{"compound": "wurtzite GaN", "space_group": "P63mc", "system": "Mg on Ga's site next to interstitial F, charge 0", "method": "r2SCAN", "remark": "such values missed their lab check, which had only other elements", "initial-state Ga 2p BE shift vs. pristine bulk (one atom, 3.0 Å from defect center) [eV]": -0.17, "initial-state Ga 2p BE shift vs. pristine bulk (one atom, 3.2 Å from defect center) [eV]": 0.31, "gallium 2p initial-state core-level shift (CLS) in binding energy with respect to the pristine crystal, for the one atom with the lower value among 2 inequivalent types 3.3 Å from the center of the defect [eV]": -0.13, "average initial-state Ga 2p core-level shift (CLS, binding-energy scale) from pristine bulk for 2 atoms in the shell 3.3 Å from the defect center, higher in value of the shell's 2 environments [eV]": 0.27, "initial-state Ga 2p core-level shift (CLS) in binding energy vs. pristine bulk, mean over 2 atoms 3.5 Å from the defect centre [eV]": -0.05}
{"compound": "ZB AsGa", "system": "magnesium–oxygen defect pair (MgGa–OAs), net charge 0 e", "method": "r2SCAN", "remark": "such values missed their lab check, which had only other elements; one k-point can split like atoms by about 0.3 eV", "initial-state Ga 2p core-level shift (CLS) in binding energy vs. pristine bulk, mean over 2 atoms 2.5 Å from the defect centre [eV]": 0.40, "initial-state Ga 2p BE shift vs. pristine bulk (one atom, 3.6 Å from defect center) [eV]": 0.76, "initial-state Ga 2p core-level shift (CLS) in binding energy vs. pristine bulk, mean over 2 atoms 4.1 Å from the defect centre [eV]": -0.20}